Calculated properties

- Ga$_4$Te$_2$SeS [Pm, monoclinic]: rev-vdW-DF2 (remark: doubtful: the gap is so narrow that the bands may be inverted) hole mass (harmonic mean over directions) 0.169 m_e
- Mg-Sc-Cu compound Mg$_2$ScCu [I4/mmm, tetragonal], (100) facet, film thickness 11.1 Å: HSE06 calculated band gap 0.00 eV
- VRuMo$_2$O$_{10}$ (vanadium ruthenium molybdenum oxide) [P4, tetragonal], neutral vacancy on the oxygen sublattice (next to 1 V), simulation box of 28 atoms: PBEsol (remark: doubtful) spin polarisation near the Fermi level 41.90 %, net spin moment of the cell 3.215 μB
- Sc-Cu-Ga compound Sc$_2$CuGa$_2$ [P4/mbm, tetragonal], neutral gallium-on-scandium antisite defect, simulation box of 30 atoms: r2SCAN mean outward shift of the defect site's first shell of neighbours 0.011 Å, largest shift of a host atom 0.132 Å